{"formula": "NiAl(110) in contact with Ta2C(01−11)", "xc": "r²SCAN+rVV10", "ideal work of separation [J/m2]": 3.31, "effective work of adhesion min(W_sep, 2γ_metal) [J/m2]": 3.31, "contact angle [°]": 49.1, "vertical distance across the interface [Å]": 2.07}
{"formula": "hexagonal Lu(0001)/hexagonal MoS2(0001) stack, coincidence cell 2", "xc": "r²SCAN+rVV10", "remark": "this method failed a lab check: work of separation", "ideal work of separation [J/m2]": 1.91}
{"formula": "cubic SrS(100)/tetragonal Si3Ge(210) [diamond structure (310)] stack", "xc": "r²SCAN+rVV10", "ideal work of separation [J/m2]": 0.633, "minimum atom–atom distance between film and substrate [Å]": 2.29, "interface dipole barrier [eV]": -1.86}
{"formula": "tetragonal BaZrN2(001)/cubic MgO(100) stack", "xc": "r²SCAN+rVV10", "ideal work of separation [J/m2]": 0.694, "minimum atom–atom distance between film and substrate [Å]": 2.33, "interface dipole barrier [eV]": -1.75}
{"formula": "cubic ZrB12(111)/hexagonal Ti2AlC(0001) stack", "xc": "r²SCAN+rVV10", "ideal work of separation [J/m2]": 8.38, "minimum atom–atom distance between film and substrate [Å]": 2.38, "ΔΦ (ZrB12 relative to Ti2AlC) [eV]": 1.30}
{"formula": "cubic ZrB12(111)/rhombohedral Ti5Al2C3(0001) stack", "xc": "r²SCAN+rVV10", "ideal work of separation [J/m2]": 8.05, "minimum atom–atom distance between film and substrate [Å]": 2.41, "ΔΦ (ZrB12 relative to Ti5Al2C3) [eV]": 1.33}
{"formula": "orthorhombic Y4C5(110)/tetragonal MgF2(110) stack", "xc": "r²SCAN+rVV10", "remark": "this method failed a lab check: work of separation", "ideal work of separation [J/m2]": 1.15}
{"formula": "Ta(110) on CaTiO3(100) (orthorhombic perovskite structure)", "xc": "r²SCAN+rVV10", "remark": "this method failed a lab check: a work of adhesion's change between two substrates", "ideal work of separation [J/m2]": 2.22, "effective work of adhesion min(W_sep, 2γ_metal) [J/m2]": 2.22, "contact angle [°]": 103}
{"formula": "orthorhombic Pd3S(001)/hexagonal WC(10-10) stack", "xc": "r²SCAN+rVV10", "ideal work of separation [J/m2]": 2.87, "minimum atom–atom distance between film and substrate [Å]": 2.09, "ΔΦ (Pd3S relative to WC) [eV]": -0.483}
{"formula": "hexagonal Mg(0001)/monoclinic Nb2Se3(10-1) stack", "xc": "r²SCAN+rVV10", "ideal work of separation [J/m2]": 0.831, "minimum atom–atom distance between film and substrate [Å]": 2.60, "ΔΦ (Mg relative to Nb2Se3) [eV]": -0.952}
{"formula": "tetragonal WSi2(001)/cubic CdTe(100) stack", "xc": "r²SCAN+rVV10", "remark": "this method failed a lab check: work of separation", "ideal work of separation [J/m2]": 0.934}
{"formula": "cubic NaI(110)/monoclinic Sc2Si2O7(010) stack", "xc": "r²SCAN+rVV10", "ideal work of separation [J/m2]": 0.866, "minimum atom–atom distance between film and substrate [Å]": 2.32, "interface dipole barrier [eV]": 1.11}
{"formula": "P-3m1 MgAl2C2(10-11) on P63mc CdS(10-10)", "xc": "r²SCAN+rVV10", "ideal work of separation [J/m2]": 0.746, "minimum atom–atom distance between film and substrate [Å]": 2.34, "interface dipole barrier [eV]": -1.15}
{"formula": "Cmcm ScGe(010) on P-3m1 CaO2H2(0001)", "xc": "r²SCAN+rVV10", "remark": "this method failed a lab check: work of separation", "ideal work of separation [J/m2]": 0.650}
{"formula": "cubic LiCl(100)/cubic NaCl(100) stack", "xc": "r²SCAN+rVV10", "ideal work of separation [J/m2]": 0.199, "minimum atom–atom distance between film and substrate [Å]": 2.51, "interface dipole barrier [eV]": 0.156}
{"formula": "cubic BN(110)/cubic Na2S(110) stack", "xc": "r²SCAN+rVV10", "ideal work of separation [J/m2]": 0.744, "minimum atom–atom distance between film and substrate [Å]": 2.08, "interface dipole barrier [eV]": 2.18}